Simulation summary

Task: estimate the GGA-PBEsol result for orthorhombic Pt₃Cd₃Ga₂ (Pmm2, No. 25) (remark: doubtful).
Answer: maximum first-shell bond length around cadmium 3.138 Å

Q: What does r²SCAN give for monoclinic ordered CdAl₁.₅Ga₀.₅S₄ (C2, No. 5) (biaxial ε_∥ = +4.5%, (010) plane)?
A: The maximum first-shell bond length around cadmium is 2.594 Å and the ε_zz (z normal to the (010) plane) is -5.958 %.

Q: What does r²SCAN give for orthorhombic Pb₃CdS₄ (Pmmm, No. 47)?
A: The maximum first-shell bond length around cadmium is 2.944 Å.

Task: estimate the GGA-PBE result for orthorhombic Ag₂Cd (Immm, No. 71) (biaxial ε_∥ = -2.4%, (001) plane).
Answer: maximum first-shell bond length around cadmium 3.069 Å and ε_zz (z normal to the (001) plane) 3.190 %